| Formula | System | Functional | Remark | ΔE$_{diss}$(0 K) [eV] |
|---|---|---|---|---|
| the gas-phase dissociation W(vtms)(CO)4 → W(vtms)(CO)3 + CO | vtms: vinyltrimethylsilane | PBE0-D3(BJ)//ωB97X-D3(BJ) | not checked against measurements | 1.63 |